Computed values

NdZnSbO [P4/nmm] / DFT (LDA) / net magnetic moment μ 0.8 μ_B/atom